1. P6/mmm LaZn5(0001) on Fm-3m HfO2(111): r2SCAN+rVV10 (remark: this method failed a lab check: work of separation) work of separation per unit area 0.85 J/m^2
2. hexagonal MoN(10$\bar{1}$0) on a cubic Cu$_3$TaSe$_4$(100) substrate: r2SCAN+rVV10 with HSE06 band edges (remark: this method failed a lab check: a barrier's change between two metals on one substrate) n-type Schottky barrier height 1.11 eV, p-type Schottky barrier height 1.28 eV
3. hexagonal La(0001) on a chalcopyrite AgAlTe$_2$(101) substrate: r2SCAN+rVV10 (remark: this method failed a lab check: work of separation) work of separation per unit area 1.77 J/m^2
4. tetragonal Ti$_5$Si$_4$(100) on a tetragonal LuVO$_4$(100) substrate: r2SCAN+rVV10 shortest interatomic distance across the interface 1.72 angstrom, dipole potential step across the interface -0.96 eV
5. fcc Ni(111) on a trigonal CaMg$_2$As$_2$(0001) substrate: r2SCAN+rVV10 shortest interatomic distance across the interface 2.51 angstrom, dipole potential step across the interface 2.30 eV
6. hexagonal WN(0001) on an orthorhombic SrZnO$_2$(001) substrate: r2SCAN+rVV10 shortest interatomic distance across the interface 1.75 angstrom, dipole potential step across the interface 2.42 eV
7. I4/mcm Ta2Ni(110) on R3m MoS2(0001): r2SCAN+rVV10 shortest interatomic distance across the interface 2.40 angstrom, dipole potential step across the interface -0.88 eV
8. In$_x$Ga$_{1-x}$N (x = 0.0625)/Al$_x$Ga$_{1-x}$N (x = 0.1875) grown on Al$_{0.5}$Ga$_{0.5}$N(0001): HSE06 + SOC CBO (Al$_{0.1875}$Ga$_{0.8125}$N relative to In$_{0.0625}$Ga$_{0.9375}$N) 0.415 eV, calculated energy gap of In$_{0.0625}$Ga$_{0.9375}$N 2.997 eV, calculated energy gap of Al$_{0.1875}$Ga$_{0.8125}$N 3.648 eV
9. CoSi2 on InAlP2(001): r2SCAN with HSE06 band edges (remark: this method failed a lab check: a barrier's change between two contacts on one III–V crystal; this method failed a lab check: a barrier's change between two nitrides or other such compounds on Si or Ge) n-type Schottky barrier height 1.19 eV, p-type Schottky barrier height 1.05 eV
10. substitutional Ga on the Si site at the C49-TiSi$_2$(021)/Si(110) interface, 1.19×10¹⁴ per cm²: r²SCAN (remark: the contact is strongly strained; the reference site may not be converged; an idealized interface; this method failed its lab check) impurity energy at the interface relative to the Si interior -0.98 eV, energy change on moving the dopant from bulk C49-TiSi$_2$ to the interface -0.24 eV, transfer energy of the impurity from bulk Si to bulk C49-TiSi$_2$ -0.75 eV
11. film of cubic Si(110) on tetragonal CuAlSe$_2$(110): r2SCAN+rVV10 with dielectric-dependent hybrid r2SCAN band edges (remark: not checked against measurements) VBO (Si relative to CuAlSe$_2$) 0.73 eV, CBO (Si relative to CuAlSe$_2$) -0.72 eV
12. rhombohedral Ga$_2$O$_3$(01$\bar{1}$2) on a tetragonal BaWO$_4$(101) substrate: r2SCAN+rVV10 work of separation per unit area 0.82 J/m^2, shortest interatomic distance across the interface 2.00 angstrom, dipole potential step across the interface 2.49 eV
13. film of trigonal CaI$_2$(0001) on tetragonal InGaP$_2$(100) [zincblende (110)]: r2SCAN+rVV10 with HSE06 band edges VBO (CaI$_2$ relative to InGaP$_2$) -1.81 eV, CBO (CaI$_2$ relative to InGaP$_2$) 0.69 eV
14. hexagonal ZrB$_2$(10$\bar{1}$1) on an α-B$_6$O(10$\bar{1}$1) substrate: r2SCAN+rVV10 (remark: this method failed a lab check: work of separation) work of separation per unit area 3.40 J/m^2
15. orthorhombic SrZrO$_3$(010) on a tetragonal Mo$_2$N(001) substrate: r2SCAN+rVV10 (remark: an idealized interface; this method failed its lab check) clamped-ion interfacial 1/C -1.9 m²/F, EOT increase with ions held fixed -0.7 angstrom
16. film of tetragonal CdSnP$_2$(100) on cubic Ba$_2$MgWO$_6$(100): r2SCAN+rVV10 with HSE06 band edges VBO (CdSnP$_2$ relative to Ba$_2$MgWO$_6$) 2.25 eV, CBO (CdSnP$_2$ relative to Ba$_2$MgWO$_6$) -0.84 eV
17. MoN(10$\bar{1}$0)–Nb(110) interface: r2SCAN+rVV10 interfacial distance 1.58 angstrom
18. a-Al$_{0.5}$Sn$_{0.5}$O$_{1.07}$N$_{0.46}$–Si interface: r²SCAN (remark: a learned potential made the glass; this method failed its lab check) insulator density 4.866 g/cm3
19. polar orthorhombic hafnia-structured HfO$_2$(100)–Al(001) interface: r2SCAN+rVV10 (remark: this method failed its lab check) interface separation energy 1.12 J/m^2, work of adhesion W$_{ad}$ (at most 2γ_metal) 1.12 J/m^2, equilibrium contact angle 94 degrees
20. cubic VN(100) on a SiC(100) [F$\bar{4}$3m] substrate: r2SCAN+rVV10 with HSE06 band edges (remark: this method failed a lab check: a barrier's change between two metals on one substrate) n-type Schottky barrier height 0.63 eV, p-type Schottky barrier height 1.60 eV
21. I41md NbAs(101) on I4/mmm La2O2Te(103): r2SCAN+rVV10 shortest interatomic distance across the interface 1.92 angstrom, dipole potential step across the interface 1.83 eV
22. tetragonal MgF$_2$(100) on a yellow TlI(010) substrate: r2SCAN+rVV10 work of separation per unit area 0.25 J/m^2, shortest interatomic distance across the interface 2.76 angstrom, dipole potential step across the interface 0.29 eV
23. InAs/Al$_x$Ga$_{1-x}$Sb (x = 0.5625) grown on InAs(001): HSE06 + SOC CBO (Al$_{0.5625}$Ga$_{0.4375}$Sb relative to InAs) 1.319 eV, VBO (InAs relative to Al$_{0.5625}$Ga$_{0.4375}$Sb) -0.395 eV, calculated energy gap of InAs 0.300 eV, calculated energy gap of Al$_{0.5625}$Ga$_{0.4375}$Sb 1.224 eV
24. vertical MoTe$_2$/GaS heterostructure of monolayers: r2SCAN+rVV10 with HSE06 band edges (remark: this method failed a lab check: barrier for holes) VBO (GaS relative to MoTe$_2$) -1.751 eV